SiO2 on Si(110), Si vacancy (charge -2; 6.7 Å into the Si from the interface; nearest its centre are Si at 1.2 Å, Si at 2.1 Å and Si at 2.1 Å) in a stack by PBEsol on HSE06 geometries (remark: atoms' shifts narrowly missed their lab check; one small model of the interface) => initial-state Si 2p binding-energy shift caused by the defect (mean over 2 atoms 3.6 Å from the defect's centre) -0.37 eV, initial-state Si 2p binding-energy shift caused by the defect (mean over 2 atoms 3.8 Å from the defect's centre) -0.66 eV, initial-state Si 2p binding-energy shift caused by the defect (mean over 4 atoms 3.9 Å from the defect's centre) -0.64 eV, initial-state Si 2p binding-energy shift caused by the defect (one atom 4.3 Å from the defect's centre) -0.51 eV